Crystal	Symmetry	Functional	Result
carbon disulfide	Cmce, no. 64	rev-vdW-DF2	lowest ω_opt(Γ) (< 0 if imaginary) 37.75 cm^-1
TiPt	P2_1/m, no. 11	PBEsol	mean density of states in a window of roughly ±0.2 eV centred on EF 0.868 states/eV per atom; mean Fermi speed 3.524 10⁵ m/s